HSE06 gives a rhodium atom occupying an aluminum lattice site (Rh_{Al}) in Y3Al5O12 garnet (Wyckoff 16a site with 6 O neighbours, mean distance 1.92 Å, chemical potentials set to the elemental phases) (remark: a hybrid suits this metal reservoir poorly; not checked against measurements) a formation energy with the Fermi level at midgap of 5.78 eV, a lowest-formation-energy charge state at midgap of 0.00 e, a formation energy in the +2 charge state with the Fermi level at the valence band maximum of 3.41 eV, a formation energy in the +1 charge state with the Fermi level at the valence band maximum of 3.96 eV, a formation energy in the 0 charge state with the Fermi level at the valence band maximum of 5.78 eV and a formation energy in the -1 charge state with the Fermi level at the valence band maximum of 10.71 eV.

rev-vdW-DF2 predicts that the band of the bend of OH bonded to two Hf (the lower in wavenumber of 2 such; 2 modes per cell) at the reacting site before the step O-H* + SiCl4 → O-SiCl3* + HCl on hydroxylated (-111) surface of monoclinic HfO2 with 2.3 terminal OH/nm² and 2.3 bridging OH/nm² (cell area 1.3 nm²) (remark: such values missed their lab check in r2SCAN+rVV10) has an intensity-weighted harmonic frequency ΣI_iω_i/ΣI_i of 939 cm-1.

HSE06 on r2SCAN geometries gives an O atom (bonded to 4 Zn; 3.93 Å from the defect) at interstitial H (charge +1; as a hydroxyl; nearest metals Zn at 2.4 Å, Zn at 2.5 Å, Zn at 2.7 Å, In at 2.8 Å and Zn at 3.0 Å) in indium zinc oxide (amorphous, 1 In per 3 Zn) (remark: such values missed their lab check; a learned potential made the glass; the sign means little, as η is near 1) a nuclear quadrupole coupling constant C_Q of ¹⁷O of -2.13 MHz.

HSE06 ΔSCF on r2SCAN geometries predicts that a Zn atom (with a share of the trapped electrons; neighbours O at 1.91, 1.95 and 2.02 Å; nearest metal In at 2.60 Å; 2.06 Å from the defect) at an O vacancy with one H 3.1 Å away (charge -1; as H on metal; the missing O was bonded to 2 Ga and 1 Zn; the metals nearest to the vacant site are In at 1.8 Å, Zn at 2.1 Å, Ga at 2.7 Å, In at 3.0 Å and Ga at 3.1 Å) in amorphous In-Ga-Zn oxide (In:Ga:Zn = 1:1:2) (remark: not checked against measurements; a learned potential made the glass; it may ionize in a larger cell; metals trap two of the electrons, and in HSE06 such forms are almost never as stable as charge +1; without the cell's charged background, about 0.2 eV higher per unit of positive charge) has a Zn 2p XPS binding energy shift vs. the mean over Zn atoms in the defect-free film of -0.46 eV.

r2SCAN gives polar orthorhombic (Pca21) Hf0.5Zr0.5O2 with Y on 12.5% of the cation sites and F on 6.25% of the anion sites (stress-free, one quasi-random Hf14Zr14Y4O60F4 cell) a mean strain-clamped static permittivity, electronic plus ionic of 22.5, a static k value along the long a-axis at fixed strain of 19.5, a static relative permittivity εr along the b axis at constant strain of 23.5 and a static dielectric constant parallel to the polarization axis c at constant strain of 24.6.

HSE06 on r2SCAN geometries gives a Ga atom (bonded to 4 O; 3.93 Å from the defect) at interstitial H (charge -1; as H on metal; nearest metals Ga at 1.5 Å, In at 2.3 Å, Ga at 3.4 Å, Ga at 3.7 Å and Zn at 3.8 Å) in a-In–Ga–Zn–O with cation ratio In:Ga:Zn = 3:2:1 (remark: such values missed their lab check; a learned potential made the glass; usually not the lowest form at this charge; includes a lasting rearrangement of the glass) a C_Q (e²qQ/h) of ⁷¹Ga of 14.3 MHz.

r2SCAN gives an In atom (with a share of the trapped electrons; neighbours O at 2.10, 2.25, 2.25, 2.44 and 2.44 Å; nearest metal In at 2.78 Å; 3.85 Å from the defect) at interstitial H (charge -1; as a hydroxyl; nearest metals In at 2.7 Å, In at 2.7 Å, In at 2.9 Å, In at 3.3 Å and In at 3.3 Å) in indium zinc oxide (amorphous, 5 In per 1 Zn) (remark: not checked against measurements; a learned potential made the glass; metals trap two of the electrons, and in HSE06 such forms are almost never as stable as charge +1; includes a lasting rearrangement of the glass; without the cell's charged background, about 0.2 eV higher per unit of positive charge; with the core hole its sign may differ) an In 1s binding energy shift in the initial-state approximation, relative to the In mean in the pristine film of 0.35 eV and an initial-state ΔBE(In 1s) vs. the same atom without the defect of 0.07 eV.

HSE06 predicts that Zn on Al's site near the interface of amorphous Al2O3 on amorphous In3GaZn2O8 (5.2 Å into the amorphous Al2O3 from interface 1, at a site bonded to 5 O) (remark: one site in one model) has a total spin magnetic moment (q = 0) of 1 μB, a d_min of the Zn atom (bond to O, q = 0) of 1.885 Å, an IAO atomic charge of Zn for the defect in charge state 0 of 1.59 e and a highest Hirshfeld atomic spin density, on O, q = 0 of 0.73 μB.

CCSD(T)//ωB97X-D3(BJ) gives the insertion WO2Cl2(g) + GeH2(g) → WO2(GeH2Cl)Cl(g) (remark: the same calculation in ωB97M-V missed its lab check on transition metals' reaction enthalpies) an enthalpy change from reactants to products at 298 K of -130.4 kJ/mol.

rev-vdW-DF2 predicts that the band of the symmetric Si-C stretch of CH3 bonded to Si (mixed with the motion of the slab's own bonds; symmetric Si-O stretch of O bonded to two Si; one mode per cell) at the reacting site after the step O-H* + SiMe3(OEt) → O-SiMe2(OEt)* + CH4 on low-cristobalite SiO2(101) (single-silanol coverage: 4.9 nm⁻²) (cell area 1.6 nm²) (remark: such values missed their lab check in r2SCAN+rVV10; the product may have lower forms; less sure, as it couples to atoms that were held) has a harmonic vibrational wavenumber ν̃ of 590 cm-1.

PBEsol gives a single Pt adatom on monolayer 1T-PtS2 (remark: the same calculation in r2SCAN+rVV10 missed its lab check on barriers) an activation energy for adatom hopping along the easiest direction of 0.100 eV.

r2SCAN with HSE06 band edges + a polaron self-interaction correction gives a gold atom occupying a scandium lattice site (Au_{Sc}) in cubic scandium(III) oxide (No. 206) (Wyckoff 24d, CN = 6 (O), d_avg = 2.12 Å, optimal growth conditions for incorporation, μ_Au = μ_Au(element) + (0 eV), μ_Sc = μ_Sc(element) + (-8.01 eV)) (remark: not checked against measurements) a formation energy in the +1 charge state with the Fermi level at the valence band maximum of 0.67 eV.

BEEF-vdW on rev-vdW-DF2 geometries predicts that an ordered monolayer of the carboxylic acid C8H8O2 (R-COOH → RCOO* + ½ H2, R = benzyl) on adsorbate-free Ir(111) surface (packing density 5.24 molecules/nm², 2 per supercell) (remark: not checked against measurements) has a Φ_bare of 5.72 eV.

r2SCAN on HSE06 geometries predicts that the germanium–zinc complex (Ge_{Al}–Zn_{Al}) in wurtzite aluminum nitride (charge +1, spin 1/2, about C1 symmetry, nucleus: N with 3 Al at 1.90 Å and 1 Zn at 2.22 Å, with the most spin) has a CQ(¹⁴N) of 4.66 MHz and a N↑ − N↓ in the atom's Voronoi cell of 0.524 electrons.

transition-state theory with Eckart tunneling on PBE0-D3(BJ)//ωB97X-D3(BJ) gives the gas-phase ligand-exchange reaction InHF2 + SiH4 → InH2F + SiH3F (remark: not checked against measurements; overstated, as the saddle lies below the reactants) a log10 k at 100 °C (high-pressure limit, k in cm³ molecule⁻¹ s⁻¹) of -13.2, a log10 k at 200 °C (high-pressure limit, k in cm³ molecule⁻¹ s⁻¹) of -13.2, a log10 k at 300 °C (high-pressure limit, k in cm³ molecule⁻¹ s⁻¹) of -13.1 and a log10 k at 400 °C (high-pressure limit, k in cm³ molecule⁻¹ s⁻¹) of -13.0.

binary-encounter-Bethe (BEB) theory on G0W0 levels//ωB97X-D3(BJ) predicts that gaseous MoCl5(NHMe2) (name: pentachloro(dimethylamine)molybdenum) (remark: not checked against measurements) has a total electron-impact ionization cross section at the peak of 31.5 Å² and a peak position of the electron-impact ionization cross section of 70 eV.